Within BEEF-vdW, InSbTe3 [Pnma, orthorhombic] is found to have a direction-averaged hole mass mh (harmonic mean) of 0.426 mₑ.